| crystal | space group | system | method | result |
|---|---|---|---|---|
| zinc zirconate | R3c, rhombohedral | - | r2SCANh | calculated direct band gap 5.280 eV |
| GaInZnSe3Te | P1, triclinic | - | r2SCAN | average electron effective mass 0.16 m_0 |
| WSnCaO6 | P312, trigonal | - | PBEsol | bulk modulus B0 101 GPa |
| SnSi11 | P3m1, trigonal | on the lattice of GeSi11 | LDA | density of electronic states g(E) within roughly 0.4 eV on either side of the Fermi level 0.098 states/eV per atom |